DFT results

Formula & Symmetry & System & Theory & Minimum Ar-Ta distance [angstrom] & Minimum Ar-C distance [angstrom] & off-center displacement of Ar from the vacancy at the nearest ideal C site [angstrom] \\
\hline
cubic tantalum carbide & Fm-3m & Ar trapped at a vacancy of C, Ar next to 6 Ta and 12 C & DFT (r2SCAN) & 2.56 & 3.14 & 0.00 \\